## strontium cobalt rhodium silicide Sr2CoRhSi2 (P-4m2, tetragonal)
r²SCAN+rVV10 results
layer strain when freed: 0.0 %
layer spacing in the crystal: 8.91 Å
shortest contact between layers: 4.48 Å

## Ca3Cu2Ge2P4 (P-3m1)
r²SCAN+rVV10 results
nearest neighbours (Cu–P): 2.26 Å
nearest neighbours (Ge–P): 2.55 Å
nearest neighbours (Ca–P): 2.92 Å

## C6H4Ag2N8 (Pna21, orthorhombic), point defect Vac_C, site 4a at 0.15 0.97 0.15, in equilibrium with the phases into which the crystal would decompose
r²SCAN+rVV10 with HSE06 band edges results
formation energy with Fermi level in mid gap: 0.69 eV

## diamond-cubic Ge, P_Ge–Sn_Ge center
HSE06 hybrid DFT results
binding energy (positive if they attract) (Fermi level at the valence band's top): 0.16 eV
binding energy (positive if they attract) (Fermi level at mid-gap): 0.16 eV
binding energy (positive if they attract) (Fermi level at the conduction band's bottom): 0.16 eV
binding energy (positive if they attract) (between neutral defects): 0.16 eV

## sodium cadmium chloride Na2CdCl4 (Pbam, orthorhombic), (0 1 0) facet, terminated by Na over Cl, from the bulk band edges
HSE06 hybrid DFT results
electron affinity: 3.0 eV

## β-Si3N4 (P63/m), C on N's site next to Ge on Si's site
r2SCAN meta-GGA results
remark: some electrons of C_N–Ge_Si(-3) may be the host's own
binding energy (positive if they attract) (C_N(-1) + Ge_Si(-2) → C_N–Ge_Si(-3)): -1.01 eV

## 4H-SiC (P63mc, hexagonal), As_Si–Mg_Si center
r2SCAN meta-GGA results
transition level above valence band (+1/0): 0.11 eV
transition level above valence band (0/-1): 0.50 eV

## Sc6As5Te (C2/m, monoclinic)
r2SCAN meta-GGA results
formation energy: -1.6 eV/atom

## LiBrO3 (P21)
r²SCAN+rVV10 results
exfoliation energy without relaxing the layer: 21.5 meV/Å²
layer spacing in the crystal: 5.45 Å
shortest contact between layers: 3.00 Å

## Ba2SbTeSe5 (Cmc21, orthorhombic), (0 1 0) facet, terminated by Se over Te and Se
r²SCAN+rVV10 results
tensile surface stress averaged over directions: -0.1 N/m

## yttrium gallium antimonide Y10Ga3Sb3 (P-62m, hexagonal), (10-11) facet, terminated by YSb over YGa
r2SCAN meta-GGA results
work function: 3.4 eV

## wurtzite ZnO (P63mc), S on O's site next to a vacancy of O
HSE06 hybrid DFT results
transition level above valence band (+2/0): 1.64 eV
transition level below conduction band (+2/0): 0.89 eV

## Na(CH4ON2)Cl·H2O (C2, monoclinic), (1 0 0) facet, terminated by H over H and N, from the bulk band edges
HSE06 hybrid DFT results
electron affinity: -0.2 eV

## CsCl-type RuSi (Pm-3m), dilute Mn solute
r2SCAN meta-GGA results
remark: it replaces Si
heat of solution at saturation: -0.17 eV
change of volume: 1.4 Å³ per solute atom
solute moment: 3.8 μB

## C8H6N3NaO2 (C2/c, monoclinic)
r²SCAN+rVV10 results
exfoliation energy: 12.3 meV/Å²
exfoliation energy: 8 meV/atom
layer ionisation energy: 5.24 eV
layer electron affinity: 1.98 eV

## Sr2ZnBiP (P21/m), P vacancy
HSE06 hybrid DFT results
remark: further charges may be stable
transition level above valence band (+1/0): 0.84 eV
transition level below conduction band (+1/0): 0.00 eV

## cubic Y2O3 (Ia-3, cubic), Ca_Y–N_O center
HSE06 hybrid DFT results
remark: the host may rearrange around Ca_Y–N_O(+5); Ca_Y–N_O(+5) may not be converged
transition level above valence band (+5/+3): 0.27 eV
transition level below conduction band (+5/+3): 5.39 eV

## URhIn intermetallic (P-62m, hexagonal), (0001) facet, terminated by Rh2In3 over U3Rh and, on the other side, terminated by U3Rh over Rh2In3
r2SCAN meta-GGA results
mean surface energy: 1.39 J/m²
mean tensile surface stress averaged over directions: 1.2 N/m

## Y2SiO5 (P21/c, monoclinic), point defect Vac_Y, site 4e at 0.03 0.13 0.23
HSE06 hybrid DFT results
transition level above valence band (-2/-3): 1.78 eV
transition level below conduction band (-2/-3): 4.74 eV

## VPd2 intermetallic (Immm, orthorhombic), (0 1 1) facet, terminated by Pd over V
r2SCAN meta-GGA results
surface energy: 2.2 J/m2

## NiPd5 intermetallic (P4/mmm, tetragonal), (0 0 1) facet, terminated by Pd over Pd and Ni
r2SCAN meta-GGA results
work function: 5.1 eV

## Zr3Nb3Ni16Ge7 (Fm-3m, cubic), random solid solution
r2SCAN meta-GGA results
volume: 13 Å³/atom

## TeSe2 (R-3m, rhombohedral), point defect H_i
r²SCAN+rVV10 with HSE06 band edges results
transition level above valence band (+1/0): 0.41 eV
transition level below conduction band (+1/0): 0.00 eV

## HfSiO4 (I41/amd, tetragonal), point defect F_O
HSE06 hybrid DFT results
remark: the host may rearrange around F_O(-1)
net spin moment (charge -1): 0 μB